Computed values

| Formula | Symmetry | System | Theory | Remark | Result |
|---|---|---|---|---|---|
| amorphous mixed oxide of indium, gallium and zinc in the atomic proportions 5:1:3 | - | O atom (bonded to 1 In, 1 Ga and 1 Zn; 3.23 Å from the defect) at interstitial H (charge -1; as H on metal; nearest metals In at 1.8 Å, In at 2.3 Å, In at 2.4 Å, Zn at 2.7 Å and In at 3.4 Å) | HSE06 on r²SCAN geometries | such values missed their lab check; a learned potential made the glass; usually not the lowest form at this charge; includes a lasting rearrangement of the glass | quadrupole coupling C_Q of ¹⁷O 4.60 MHz |
| aqueous equilibrium [MoO3(OH)]⁻ + C6H5NO2 ⇌ [MoO3(C6H4NO2)(H2O)]⁻ | - | ligand, in any protonation state: picolinate | ωB97M-V/SMD//B3LYP-D4 with 12 explicit outer waters | not checked against measurements, and ωB97M-V/SMD's mean absolute error on binding constants is 1.8 log units | log10 of the equilibrium constant at 25 °C 2.4; standard Gibbs energy of reaction at 25 °C -14.0 kJ/mol |
| SiClF3* -> SiClF2* + F* on PtSi(011) with Si termination, in the b < a < c setting | - | - | harmonic transition-state theory on RPBE//rev-vdW-DF2 | the reactant is unbound in this method, so this means little | log10 of the forward rate constant in s⁻¹ (200 °C) 1.0; log10 of the forward rate constant in s⁻¹ (300 °C) 2.9; log10 of the forward rate constant in s⁻¹ (400 °C) 4.3 |
| reaction MoCp2* → Mo(Cp)* + (Cp)* on Si-terminated tetragonal MoSi2(112) | - | - | optB88-vdW//rev-vdW-DF2 | this method puts whole depositions too far uphill; the surface itself rearranges | reaction energy (each species adsorbed separately) -1.82 eV |
| gas-phase dissociation GeH2(NCMe)⁻ (in loosely held pieces) → GeH(NCMe) + H⁻ | - | NCMe: acetonitrile | ωB97M-V//ωB97X-D3(BJ) | not checked against measurements | dissociation energy at 0 K 3.03 eV |
| SiH4 adsorbed on bare rutile SnO2(110) | - | coverage 0.78 per nm², reacted: split into SiH3 (on O) and H (on O), 1 Si-H bond opened | r²SCAN+rVV10 | not checked against measurements; electrons probably enter the slab's conduction band, so it's sensitive to the cell and method; depends on the slab's thickness; other products may be lower | reactive adsorption energy from the gas (negative if exothermic) -2.98 eV |
| fluorite CeO2 | - | Na-on-Ce substitution | HSE06 | - | highest stable charge 1 e; lowest stable charge -3 e |
| gas-phase reaction Co(EtCp)2 + H2O → Co(EtCp)(OH) + EtCpH | - | - | transition-state theory on ωB97M(2)//PBE0-D3(BJ) | not checked against measurements; the saddle lies below the separated products; far from the other functionals; a ground state's spin is unsure; the products need a change of spin; the barrier from the reactants' complex may be much higher | log10 of the rate per molecule in s⁻¹ under 100 Pa of the co-reactant (200 °C) -15.4; log10 of the rate per molecule in s⁻¹ under 100 Pa of the co-reactant (300 °C) -12.2; log10 of the rate per molecule in s⁻¹ under 100 Pa of the co-reactant (400 °C) -10.1 |
| amorphous SiO2 (4.1 OH/nm²) | - | etch step (*O)3Si(OH) + HF(g) → (*O)3SiF + H2O(g) (HF replacing OH, with a neighbouring group of the surface as the proton's relay), initial first coordination shell of one Si: four O neighbors at 1.60, 1.63, 1.64, 1.64 Å, in-plane cell area 1.45 nm² | ωB97M-V//r²SCAN+rVV10 with a CCSD(T) cluster correction | not checked against measurements; one patch of a glass that a learned potential made; one site of one small amorphous model; the surface is metastable, as it has a lower form | adsorption energy before reaction (negative if bound) -0.53 eV; reaction energy (from the separated reactants to the separated products) -0.32 eV; reaction energy (from the separated reactants to the adsorbed products, before desorption) -0.53 eV; desorption energy of the gaseous product 0.22 eV |
| gaseous TiFCl3 | - | name: trichlorofluorotitanium | r²SCAN-D4//ωB97X-D3(BJ) | - | vertical ionization energy 11.38 eV |
| MoP | P-6m2, #187 | unsupported 1.12-nm-thick nanosheet with (10-10) faces, made, 8 atomic planes, different top and bottom terminations (top: P), ordered array of 9.7 Cl adatoms per nm² on the upper surface | PBEsol on rescaled r²SCAN geometries | - | density of states at the Fermi level (per atom of the conductor) 0.546 states/(eV atom) |
| L12 ScAl3 | - | S-on-Al substitution | PBEsol | not checked against measurements | relaxation volume 1.2 Å³; slope of the formation energy with tensile biaxial strain in the (001) plane (minimum over orientations) -52 meV/%; slope of the formation energy with tensile biaxial strain in the (001) plane (maximum over orientations) 71 meV/%; slope of the formation energy with tensile strain under uniaxial stress along [100] (minimum over orientations) -72 meV/%; slope of the formation energy with tensile strain under uniaxial stress along [100] (maximum over orientations) 29 meV/% |
| gaseous GeF3 | - | name: trifluorogermyl radical | ωB97X-D3(BJ) | - | harmonic wavenumber (mode 1 of 6 in ascending order) 211 cm-1; harmonic wavenumber (mode 2 of 6 in ascending order) 214 cm-1; harmonic wavenumber (mode 3 of 6 in ascending order) 267 cm-1; harmonic wavenumber (mode 4 of 6 in ascending order) 703 cm-1; harmonic wavenumber (mode 5 of 6 in ascending order) 729 cm-1; harmonic wavenumber (mode 6 of 6 in ascending order) 729 cm-1 |
| amorphous mixed oxide of indium, gallium and zinc in the atomic proportions 1:3:6 | - | Ga atom (bonded to 4 O; 3.57 Å from the defect) at an O vacancy holding one H (charge +1; as H on metal; the missing O was bonded to 1 In, 1 Ga and 2 Zn; nearest metals Ga at 1.9 Å, Zn at 2.0 Å, Zn at 2.4 Å, In at 2.8 Å and Zn at 3.6 Å) | r2SCAN | not checked against measurements; a learned potential made the glass; without the cell's charged background, about 0.2 eV higher per unit of positive charge; with the core hole its sign may differ | initial-state Ga 1s binding-energy shift (relative to its element's mean in the defect-free film) 0.30 eV; initial-state Ga 1s binding-energy shift (relative to the same atom without the defect) 0.02 eV |
| AlZr3 | Pm-3m, #221 | - | RPBE | not checked against measurements | electron-phonon coupling constant λ 0.395; transport electron-phonon coupling constant λ_tr 0.388; logarithmic average phonon energy ω_log 16.3 meV |
| amorphous InGaZnO4 of low density (5.53 g/cm³) | - | O atom (bonded to 1 In, 1 Ga and 1 Zn; 2.80 Å from the defect) at interstitial H (charge -1; as H on metal; nearest metals In at 1.9 Å, In at 2.0 Å, Zn at 2.2 Å, Ga at 3.2 Å and Zn at 3.3 Å) | r2SCAN | such values missed their lab check; a learned potential made the glass; usually not the lowest form at this charge | quadrupole coupling C_Q of ¹⁷O 4.27 MHz; field-gradient asymmetry η 0.83 |
| pristine Cu(100) | - | ordered monolayer of the phosphonic acid C11H25O3P (R-PO(OH)2 → RPO3H* + ½ H2, R = undecyl), 5.26 molecules/nm², 2 per cell | r²SCAN+rVV10 on rev-vdW-DF2 geometries | not checked against measurements | work function of the uncoated surface 4.66 eV |
| GeAsSe | Pnna, #52 | Ni interstitial | r²SCAN+rVV10 with HSE06 band edges | a lower state may be missing | zero phonon line (electron capture at charge +1) 1.37 eV; relaxation energy (electron capture at charge +1) 0.27 eV; emission width at 300 K (electron capture at charge +1) 0.28 eV |
| ZrO2 | Pca21, #29 | Ni-on-Zr substitution | HSE06 | less sure for a partly filled d or f shell; a charge may not be stable; the host's gap may be too narrow; this method missed its lab check | transition level above valence band (-3/-4) 5.42 eV; transition level below conduction band (-3/-4) 0.11 eV |
| SiMe3(NMe2) adsorbed on bare GaN(10-10) | - | not dissociated, surface concentration 1.01E14 cm-2 | r²SCAN+rVV10 | not checked against measurements; at best metastable, as a reacted form is lower in r2SCAN+rVV10 | adsorption energy (negative if bound) -1.74 eV |
| the gas-phase dissociative electron attachment e⁻ + Hmmp → CH3OCH2C(CH3)2⁻ (as loosely held pieces) + OH | - | parent molecule: 1-methoxy-2-methyl-2-propanol | r²SCAN-D4//ωB97X-D3(BJ) | not checked against measurements | thermochemical threshold energy at 0 K 2.85 eV |
| ZnS | F-43m, #216 | 1/2[1-10](111) slip, shuffle plane, n-type with a carrier density of 2×10²⁰ cm⁻³ | r2SCAN | not checked against measurements | unstable stacking fault energy (also relaxed sideways) 833 mJ/m²; fraction of the slip at the energy's maximum (also relaxed sideways) 0.5 |
| bare Mo(110) | - | surface Mo atom (bonded to 10 Mo, and to S of the adsorbate; 0.1 Å above the adsorbate-free surface's top heavy atom; one of 2 alike) beside intact adsorbed HexSH, coverage 0.89 per nm² | r²SCAN+rVV10 | at best metastable, as a reacted form is lower | shortest bond length Mo-Mo 2.69 Å; longest bond length Mo-Mo 3.17 Å; bond length Mo-S (to the adsorbate) 2.44 Å |
| pair of neutral Rb and Pd atoms in vacuum | - | lowest state identified, atoms colliding head-on, vs. initial relative kinetic energy | scalar-relativistic LDA | not checked against measurements | distance of closest approach (at 1000 eV) 0.664 Å; distance of closest approach (at 3000 eV) 0.4709 Å |
| bond scission of adsorbed SiHOH that gives SiOH* and H* on ruthenium (10-11) | - | - | r²SCAN+rVV10//rev-vdW-DF2 | the same calculation in rev-vdW-DF2 missed its lab check | activation barrier from the adsorbed reactant 0.03 eV |
| gaseous GaMe2F | - | name: fluorodimethylgallium | CCSD(T)//ωB97X-D3(BJ) | not checked against measurements | adiabatic ionization energy 9.67 eV; adiabatic electron affinity 0.19 eV; anion vertical detachment energy 1.15 eV |
| Ca-Nb codoped zincblende GaN with 4.17% and 2.08% of the cations replaced, respectively | - | unstressed, disorder represented by a single Ga45Ca2NbN48 quasirandom cell | r²SCAN+rVV10 | - | mean Bader charge of Ga 1.65 e; mean Bader charge of Nb 2.37 e; mean Bader charge of Ca 1.43 e; mean Bader charge of N -1.65 e |
| the reaction Al(acac)Cl* → AlCl* + acac* on Al-terminated RuAl(100) | - | acac: acetylacetonate | rev-vdW-DF2 | - | Al-O distance in the transition state (breaking bond) 3.17 Å; magnitude of the transition state's imaginary frequency (rigid slab) 51 cm-1; net Bader charge on the adsorbate in the transition state -1.61 e; zero-point correction to the forward barrier -0.05 eV |
| amorphous Al2O3 with 7.2 OH per nm² | - | C atom (in a molecule with no bond to the surface; bonded to 2 O and C) of intact adsorbed CF3COOH, coverage 0.90 per nm² | r²SCAN ΔSCF on r²SCAN+rVV10 geometries | not checked against measurements; one small patch, and a learned potential made the glass; the surface is metastable, as it has a lower form; at best metastable, as a reacted form is lower; less sure, as electrons probably drifted into a level that the hole pulls down | core-level C 1s binding-energy shift (relative to C bonded to 2 O and C in gaseous CF3COOH) -1.70 eV; final-state (screening) part of the C 1s shift (relative to C bonded to 2 O and C in gaseous CF3COOH) -1.40 eV |
| interstitial H near the interface of nitrided SiO2 on the polar faces of 4H-SiC | - | 3.5 Å into the amorphous SiO2 from interface 1, the Si face, (0001), of 4H-SiC against nitrided SiO2, bonded to 1 C at charge +1, bonded to 1 Si at charge -1 | HSE06 | one site in one model | net spin moment (charge state 0) 1 μB; intrinsic atomic orbital (IAO) charge of the H atom (charge state 0) 0.00 e; largest Hirshfeld spin of one atom, on H (charge state 0) 0.86 μB |
| AlAs | - | Sb-on-Al substitution, neutral charge state | r²SCAN + T-matrix and Boltzmann transport | this method missed its lab check | threshold defect concentration (lowering the lattice thermal conductivity at 300 K by 10%) 1.2e+18 cm⁻³; threshold defect concentration (lowering the lattice thermal conductivity at 300 K by 50%) 1.9e+19 cm⁻³ |
| H-terminated Si(001)-(2×1) with rebonded SB steps | - | reaction AsH3(g) + H* → AsH2* + H2(g) (exchange with a surface group; the two bonds swap partners) at a surface Si atom that is rebonded to a step, 4.73 nm² surface cell | r²SCAN+rVV10 | - | zero-point correction to the activation barrier (from the adsorbed state) -0.08 eV; zero-point correction to the transition-state energy (relative to the separated reactants) -0.05 eV; zero-point correction to the adsorption energy before reaction 0.03 eV; zero-point correction to the reaction energy (from the separated reactants to the separated products) -0.10 eV |